DFT results

compound & symmetry & case & method & remark & result \\
\hline
ScZr$_{2}$Al & I4/mmm & - & r2SCAN meta-GGA & - & volume 21.1 Å^3/atom \\
Cd$_{3}$HgSeTe$_{3}$ & R3m & - & r2SCAN meta-GGA & - & electron band mass 0.05 m0 \\
ScSi2NbO8 & I-4 & - & HSE06 hybrid DFT & - & computed bandgap 4.40 eV \\
Ba$_{2}$CaCl$_{6}$ & P$\bar{6}$2m & - & DFT-LDA & - & electron band mass 0.56 m0 \\
Cu$_{3}$Sn$_{2}$ & C2/m & - & HISS+SOC & - & computed bandgap 0.00 eV \\
GaAl$_{3}$As$_{4}$ & Amm2 & - & DFT (PBEsol) & without LO-TO splitting & highest Γ-point phonon frequency 376 cm-1 \\
Zn$_{3}$SeTe$_{2}$ & Imm2 & - & r2SCAN meta-GGA & - & volume 26.5 Å^3/atom \\
Ti$_{3}$Mo & Immm & - & PET-OMAD-S (machine-learned potential) & - & volume 16.0 Å^3/atom \\
ZrAuIn & P6$_{3}$/mmc & - & PET-OMAD-S (machine-learned potential) & - & θ$_{D}$^el 197.5 K \\
Mg$_{2}$Zn$_{3}$S$_{4}$Se & Imm2 & - & r2SCAN meta-GGA & - & cell length a 3.915 Å; b lattice parameter 3.927 Å; c lattice constant 27.86 Å; density 3.505 g/cc; average nearest-neighbor distance ⟨d$_{NN}$⟩ 2.380 Å \\
Ti3Pt2PdCu2Al & Amm2 & - & r2SCAN meta-GGA & - & computed bandgap 0.00 eV \\
KBa$_{2}$BiO$_{5}$ & Immm & - & DFT-LDA & - & volume 18.0 Å^3/atom \\
BaSrMg$_{4}$ & Imm2 & - & r2SCAN meta-GGA & - & density 2.574 g/cc; average nearest-neighbor distance ⟨d$_{NN}$⟩ 3.286 Å; cell length a 5.481 Å; b lattice parameter 8.720 Å; c lattice constant 8.699 Å; Mg-site bond length averaged over the 4 nearest neighbours 3.121 Å \\
CsGaSe$_{2}$ & C2/c & at 1.5 gigapascals & DFT (PBEsol) & - & volume 30.3 Å^3/atom \\
Li2BaSbP & I4mm & - & PET-OMat-S (machine-learned potential) & without LO-TO splitting & highest Γ-point phonon frequency 338 cm-1 \\
LiBaInSb$_{2}$ & I$\bar{4}$m2 & - & MACE-MPA-0 (machine-learned potential) & - & formation energy from the elements -0.65 eV per atom \\
TiAl$_{2}$ & P6$_{2}$22 & - & HISS & - & lowest zone-center optical phonon frequency (negative if imaginary) -107.1 cm-1 \\
MoSiC2 & P3m1 & - & vdW-DF-C09 & doubtful: it includes the strain energy of another functional's geometry & formation energy from the elements 0.17 eV per atom \\
RbO & Cmce & - & r²SCAN+D3(BJ)-ATM & - & maximum phonon frequency at Γ (simulation cell) 834.6 cm-1 \\
Zn$_{4}$Se$_{3}$SF$_{4}$ & P1 & - & DFT (PBEsol) & - & Hill shear modulus 9.41 GPa; Young's modulus (Voigt–Reuss–Hill average) 23.40 GPa; maximum phonon frequency at Γ (simulation cell) 503.5 cm-1; ΔE$_{mix}$ vs. C2 ZnSeF and C2 ZnSF 2.488 meV/atom; Poisson's ratio (Voigt–Reuss–Hill average) 0.244; polycrystalline longitudinal elastic wave velocity v$_{l}$ 2.610 km s⁻¹ \\
TiGeO$_{4}$ & I$\bar{4}$m2 & (110) plane strained biaxially by -3.6%, remaining dimensions unchanged & SevenNet-l3i5 (machine-learned potential) & - & strain-induced change in total energy 37.52 meV/atom; mean in-plane normal stress in the tension-positive convention -15.87 GPa \\
Ba2LaTaO6 & C2/m & -2% biaxial strain in the (001) plane & DFT (PBEsol) & - & strain-induced change in total energy 6.986 meV/atom; mean in-plane normal stress in the tension-positive convention -3.582 GPa \\
Pt$_{7}$Pd & Fm$\bar{3}$m & - & EAM (force field) & without LO-TO splitting & highest Γ-point phonon frequency 189 cm-1 \\
CoPt$_{2}$Cu & P4/mmm & - & DFT-LDA & - & magnetic moment 0.62 μB/atom \\